SnPtSe₄ in P2/c | MS2 (remark: doubtful: it includes the strain energy of another functional's geometry) | formation energy: -0.41 eV/atom
Sn₂CGe in Pmm2 | DFT-LDA | volume: 20.2 Å³/atom
Hf₄TiCN₄ in R3m | DFT (PBEsol) | density of states within about 0.2 eV of the Fermi level: 0.306 states/eV per atom
Cu₆RuPdN₂ in P4/mmm | DFT-LDA | magnetic moment: 0.15 μB/atom